1. α-GaGeTe, temperature: 600, doping: 20: a constant relaxation time in r2SCAN with spin-orbit coupling constant-relaxation-time thermoelectric power for 10²⁰ electrons/cm³ at 600 K -185 uV/K, CRTA Seebeck coefficient α at a p-type carrier density of 10²⁰ cm⁻³ and 600 K 95 uV/K
2. Cu2MgHfSe4 (space group Pm), temperature: 600, doping: 20: a constant relaxation time in r2SCAN with spin-orbit coupling constant-relaxation-time thermoelectric power for 10²⁰ electrons/cm³ at 600 K -264 uV/K, CRTA Seebeck coefficient α at a p-type carrier density of 10²⁰ cm⁻³ and 600 K 227 uV/K
3. RbAuTe (space group Cmcm), temperature: 600, doping: 20: a constant relaxation time in r2SCAN with spin-orbit coupling constant-relaxation-time thermoelectric power for 10²⁰ electrons/cm³ at 600 K -139 uV/K, CRTA Seebeck coefficient α at a p-type carrier density of 10²⁰ cm⁻³ and 600 K 186 uV/K
4. 1T-SnSeS, temperature: 600, doping: 20: a constant relaxation time in r2SCAN with spin-orbit coupling constant-relaxation-time thermoelectric power for 10²⁰ electrons/cm³ at 600 K -245 uV/K, CRTA Seebeck coefficient α at a p-type carrier density of 10²⁰ cm⁻³ and 600 K 325 uV/K
5. Cu2ZnSnSe4 (space group Pmm2), temperature: 600, doping: 20: a constant relaxation time in r2SCAN with spin-orbit coupling constant-relaxation-time thermoelectric power for 10²⁰ electrons/cm³ at 600 K -122 uV/K, CRTA Seebeck coefficient α at a p-type carrier density of 10²⁰ cm⁻³ and 600 K 149 uV/K
6. KAuTe (space group Cmcm), temperature: 600, doping: 20: a constant relaxation time in r2SCAN with spin-orbit coupling constant-relaxation-time thermoelectric power for 10²⁰ electrons/cm³ at 600 K -145 uV/K, CRTA Seebeck coefficient α at a p-type carrier density of 10²⁰ cm⁻³ and 600 K 172 uV/K
7. KSbTe2 (space group R-3m), temperature: 600, bands: hse06, doping: 20: Boltzmann transport at a constant relaxation time (r2SCAN's bands fitted to HSE06's, with spin-orbit coupling) constant-relaxation-time thermoelectric power for 10²⁰ electrons/cm³ at 600 K -88 uV/K, electron conductivity effective mass m*c (n = 10²⁰ cm⁻³, T = 600 K) 0.29 mₑ, Fermi surface complexity factor at 600 K for an electron concentration of 10²⁰ cm⁻³ 1.2, (S²σ)_max for electron doping (CRTA, τ = 10 fs, T = 600 K) 8.9 μW/(cm K²), doping-optimised n-type power factor along the most favourable axis at 600 K for a 10 fs scattering time 13.3 μW/(cm K²), peak σS² along the most favorable axis relative to σS² along the least favorable axis at equal n-type doping (600 K) 50.0
8. ThOTe (space group P4/nmm), temperature: 600, doping: 20: a constant relaxation time in PBEsol with spin-orbit coupling constant-relaxation-time thermoelectric power for 10²⁰ electrons/cm³ at 600 K -78 uV/K, CRTA Seebeck coefficient α at a p-type carrier density of 10²⁰ cm⁻³ and 600 K 65 uV/K
9. Mg2RuH4 (space group Cmcm), temperature: 600, bands: hse06, doping: 20: Boltzmann transport at a constant relaxation time (r2SCAN's bands fitted to HSE06's, with spin-orbit coupling) constant-relaxation-time thermoelectric power for 10²⁰ electrons/cm³ at 600 K -237 uV/K, electron conductivity effective mass m*c (n = 10²⁰ cm⁻³, T = 600 K) 0.85 mₑ, Fermi surface complexity factor at 600 K for an electron concentration of 10²⁰ cm⁻³ 2.1, (S²σ)_max for electron doping (CRTA, τ = 10 fs, T = 600 K) 23.7 μW/(cm K²), doping-optimised n-type power factor along the most favourable axis at 600 K for a 10 fs scattering time 28.8 μW/(cm K²), peak σS² along the most favorable axis relative to σS² along the least favorable axis at equal n-type doping (600 K) 1.4
10. Li4CaAs2 (space group P63/mmc), temperature: 600, bands: hse06, doping: 20: Boltzmann transport at a constant relaxation time (r2SCAN's bands fitted to HSE06's, with spin-orbit coupling) constant-relaxation-time thermoelectric power for 10²⁰ electrons/cm³ at 600 K -270 uV/K, electron conductivity effective mass m*c (n = 10²⁰ cm⁻³, T = 600 K) 0.66 mₑ, Fermi surface complexity factor at 600 K for an electron concentration of 10²⁰ cm⁻³ 4.7, (S²σ)_max for electron doping (CRTA, τ = 10 fs, T = 600 K) 39.5 μW/(cm K²), doping-optimised n-type power factor along the most favourable axis at 600 K for a 10 fs scattering time 65.0 μW/(cm K²), peak σS² along the most favorable axis relative to σS² along the least favorable axis at equal n-type doping (600 K) 2.5
11. beta-BiI, temperature: 600, bands: hse06, doping: 20: Boltzmann transport at a constant relaxation time (r2SCAN's bands fitted to HSE06's, without spin-orbit coupling) constant-relaxation-time thermoelectric power for 10²⁰ electrons/cm³ at 600 K -89 uV/K, electron conductivity effective mass m*c (n = 10²⁰ cm⁻³, T = 600 K) 0.31 mₑ, Fermi surface complexity factor at 600 K for an electron concentration of 10²⁰ cm⁻³ 1.1, (S²σ)_max for electron doping (CRTA, τ = 10 fs, T = 600 K) 9.1 μW/(cm K²), doping-optimised n-type power factor along the most favourable axis at 600 K for a 10 fs scattering time 19.2 μW/(cm K²), peak σS² along the most favorable axis relative to σS² along the least favorable axis at equal n-type doping (600 K) 35.6
12. PbTe (space group P63/mmc), temperature: 600, bands: hse06, doping: 20: Boltzmann transport at a constant relaxation time (r2SCAN's bands fitted to HSE06's, with spin-orbit coupling) constant-relaxation-time thermoelectric power for 10²⁰ electrons/cm³ at 600 K -127 uV/K, electron conductivity effective mass m*c (n = 10²⁰ cm⁻³, T = 600 K) 0.22 mₑ, Fermi surface complexity factor at 600 K for an electron concentration of 10²⁰ cm⁻³ 4.4, (S²σ)_max for electron doping (CRTA, τ = 10 fs, T = 600 K) 29.9 μW/(cm K²), doping-optimised n-type power factor along the most favourable axis at 600 K for a 10 fs scattering time 31.8 μW/(cm K²), peak σS² along the most favorable axis relative to σS² along the least favorable axis at equal n-type doping (600 K) 1.2
13. Y2CF2 (space group R-3m), temperature: 600, doping: 20: a constant relaxation time in r2SCAN with spin-orbit coupling constant-relaxation-time thermoelectric power for 10²⁰ electrons/cm³ at 600 K -259 uV/K, CRTA Seebeck coefficient α at a p-type carrier density of 10²⁰ cm⁻³ and 600 K 438 uV/K
14. SrMg3Sb2H2 (space group P-3m1), temperature: 600, doping: 20: a constant relaxation time in r2SCAN with spin-orbit coupling constant-relaxation-time thermoelectric power for 10²⁰ electrons/cm³ at 600 K -169 uV/K, CRTA Seebeck coefficient α at a p-type carrier density of 10²⁰ cm⁻³ and 600 K 217 uV/K
15. SrNdON (space group P4/mmm), temperature: 600, doping: 20: a constant relaxation time in r2SCAN constant-relaxation-time thermoelectric power for 10²⁰ electrons/cm³ at 600 K -146 uV/K, CRTA Seebeck coefficient α at a p-type carrier density of 10²⁰ cm⁻³ and 600 K 214 uV/K